DFT results

ThNI in P4/nmm, No. 129, electron trapped by its own lattice distortion | r²SCAN+rVV10 (remark: no self-trapped carrier was found) | self-trapping energy 0.00 eV
SiSe2 in P21/c | r²SCAN+rVV10 | center-to-center distance between adjacent layers in the bulk 5.99 Å | shortest interlayer contact distance d$_{min}$ 3.58 Å
BaIn2O4 in P21/m, In on Ba's site | r²SCAN with HSE06 band edges (remark: further charges may be stable) | zero-phonon energy for hole capture at a centre of charge -1 2.63 eV | relaxation energy for hole capture in charge state -1 1.11 eV | ⟨ħω⟩ (h⁺ capture, initial q = -1) 34 meV | lower-bound Huang-Rhys factor for capture of a hole by the defect with charge -1 32.9 | classical hole capture barrier from the configuration coordinate diagram (initial charge -1) 0.52 eV | peak emission energy E$_{em}$ for hole capture at charge -1 (if radiative) 1.52 eV
(10$\bar{1}$1) CaPt$_{5}$ surface in P6/mmm, No. 191, outermost layer Pt, subsurface CaPt$_{2}$ | r2SCAN | work function Φ 4.7 eV